With PET-MAD, by classical dynamics, we obtain for Rh<sub>2</sub>CuTlSe<sub>4</sub> (space group R3m) (element: Cu, temperature: 600, vacancies: 0) an E<sub>a</sub> for Cu diffusion (perfect crystal, uMLIP-MD) of 0.43 eV.

With PET-MAD, by classical dynamics, we obtain for Tl2Cu9Se6 (space group P4/mmm) (element: Cu, temperature: 600, vacancies: 0) an E<sub>a</sub> for Cu diffusion (perfect crystal, uMLIP-MD) of 0.25 eV.